1. cubic SnNiCuAg (space group F-43m, no. 216): PET-OMat-S (machine-learned potential) polycrystalline shear modulus in the Voigt-Reuss-Hill approximation 29.58 GPa, Hill-averaged Young's modulus 81.65 GPa, elastic tensor component C$_{11}$ 126.8 GPa, elastic tensor component C$_{12}$ 107.0 GPa, elastic tensor component C$_{44}$ 59.07 GPa
2. O1-nickel dioxide (space group P-3m1, no. 164), isolated sheet, 1 ML: PBE+D3(BJ) ionization potential 8.18 eV
3. HfSeTe (space group P3m1), sheet, 3 layers: DFT (LDA) energy of cleavage 0.25 J/m2
4. trigonal Bi$_4$SnTe$_7$ (space group P-3m1, no. 164), neutral Bi-on-Te antisite defect (site 1 of 4), simulation box of 36 atoms: rev-vdW-DF2 average outward breathing displacement of the defect's nearest neighbours -0.030 angstrom, maximum atomic displacement in the host lattice 0.042 angstrom
5. B1 hafnium mononitride: DFT (r2SCAN) density of states within about 0.2 eV of the Fermi energy 0.302 states/eV per atom, avg. Fermi velocity v$_F$ 11.02 10⁵ m/s
6. antifluorite sodium telluride, (111) face, 8.4 Å thin film: DFT (LDA) ionization potential 4.16 eV
7. L10 NiCu (space group P4/mmm): DFT-PBEsol enthalpy of formation 0.05 eV per atom
8. orthorhombic Si$_6$C$_5$Ge (space group Pmm2, no. 25), neutral C monovacancy (site 1 of 3), simulation box of 48 atoms: DFT (r2SCAN) density of states within about 0.4 eV of the Fermi energy 0.083 states/eV per atom